compound; space group; system; method; result
MnSnS3; Pnma; 119Sn Mössbauer spectrum; r2SCAN+rVV10; "δ(Sn) relative to CaSnO3 or SnO2 3.24 mm/s; quadrupole splitting ΔEQ of Sn 1.09 mm/s; main component Vzz of the EFG tensor at Sn -12.4 ×10²¹ V/m²; Sn quadrupolar asymmetry parameter ηQ 0.58"
CsLiSrBr4; P2_1/m; -; r2SCAN+rVV10; "Cs 5p PDOS per atom integrated over occupied states 6.0; band center ε_5p − E_VBM of occupied Cs states -6.66 eV; Br 4p PDOS per atom integrated over occupied states 5.8; band center ε_4p − E_VBM of occupied Br states -1.17 eV"
SrPtTe; P6_3/mmc; -; HSE06; computed electronic band gap Eg with SOC included 0.00 eV
Sr3In3Sn2; Cmcm; -; r2SCAN; volume per atom 31.6 Å3/atom
Mn4Pt15Sn; P4/mmm; -; r2SCAN; "avg. Bader vol. (Mn) 9.6 Å3; avg. Bader vol. (Pt) 16.9 Å3; avg. Bader vol. (Sn) 13.3 Å3"
Ni4PtZn3; Pmma; -; r2SCAN; "Ni 3d PDOS per atom integrated over occupied states 9.0; barycentre of the filled part of the Ni 3d band referenced to the Fermi energy -1.63 eV; Pt 5d PDOS per atom integrated over occupied states 9.2; barycentre of the filled part of the Pt 5d band referenced to the Fermi energy -3.75 eV; Zn 3d PDOS per atom integrated over occupied states 10; barycentre of the filled part of the Zn 3d band referenced to the Fermi energy -7.40 eV"
SrPt5Si3; Cmcm; -; r2SCAN; computed electronic band gap 0.00 eV
YNbSi; I4/mmm; -; r2SCAN; maximum spin moment within an atomic sphere 0.18 μB
LaRu2GeN; Cmcm; -; r2SCAN; "reflectance dip wavelength 550 nm; R_min at the reflectivity dip 50 %"
SrLaAuGe; F-43m; -; r2SCAN; "lightness (L*) 81; color coordinate a* -5; CIELAB yellow-blue coordinate b* -2; C* 6"
C20H10ClFN2O; P-1; -; r2SCAN+rVV10; "main component Vzz of the EFG tensor at O -15.0 ×10²¹ V/m²; O quadrupolar asymmetry parameter ηQ 0.06; magnitude of e²qQ/h at the O site 9.26 MHz; highest NQR transition frequency for O 2.78 MHz; main component Vzz of the EFG tensor at Cl 35.1 ×10²¹ V/m²; Cl quadrupolar asymmetry parameter ηQ 0.15"
Na2PuSnTe4; P2/m; -; r2SCAN+rVV10; "Pu 6d projected DOS at the Fermi level (states/eV per Pu atom) 0.26; Pu 5f projected DOS at the Fermi level (states/eV per Pu atom) 0.39; Sn 5s projected DOS at the Fermi level (states/eV per Sn atom) 0.58; Sn 5p projected DOS at the Fermi level (states/eV per Sn atom) 0.042; Te 5s projected DOS at the Fermi level (states/eV per Te atom) 0.004; Te 5p projected DOS at the Fermi level (states/eV per Te atom) 0.41"
K2Hg3Ge2S8; Aea2; -; r2SCAN+rVV10; "Ge 4p PDOS per atom integrated over occupied states 2.2; S 3p PDOS per atom integrated over occupied states 4.8; band center ε_3p − E_VBM of occupied S states -2.41 eV"
full-Heusler HfMnRh2; -; -; r2SCAN; "size of the spin moment per manganese atom with spin-orbit interaction included 4.10 μB; size of the spin moment per rhodium atom with spin-orbit interaction included 0.40 μB; total spin magnetization with SOC 4.85 μB per formula unit"
Sr2Al2GeO7; P21; -; r2SCAN; 46 component of the elastic stiffness tensor in Voigt notation -0.2 GPa
La4NiPt2; C2/m; -; r2SCAN; "La 5d projected DOS at the Fermi level (states/eV per La atom) 0.77; La 4f projected DOS at the Fermi level (states/eV per La atom) 0.083; Ni 3d projected DOS at the Fermi level (states/eV per Ni atom) 0.25; Pt 5d projected DOS at the Fermi level (states/eV per Pt atom) 0.071"